PBEsol on r²SCAN+rVV10 geometries run on Pca2_1 Hf0.5Zr0.5O2 (111) slab in vacuum (6 cation layers), polar axis c, Hf and Zr in alternate planes, with 1 × (OH⁻ added on the positive face and H⁺ added on the negative face), doped with 2 Y for Hf and 1 O vacancy per 45 Å² cell, dopants in the outermost cation layer at the polarization's positive face (remark: not checked against measurements; includes a lasting rearrangement of the host; sensitive to the arrangement of H) finished: ΔE_vac(doped) − ΔE_vac(undoped) with ΔE_vac taken as positive minus negative polar face = -0.89 eV